| Formula | Case | Functional | a-axis lattice constant [angstrom] | Cell length b [angstrom] | Average nearest-neighbor distance [angstrom] | Distance between the outermost atomic planes [angstrom] |
|---|---|---|---|---|---|---|
| AgGaS2 | (110)-cut slab, around 8 Å in thickness, indices relative to the ordered structure's axes | PBE | 6.699 | 6.699 | 2.319 | 7.153 |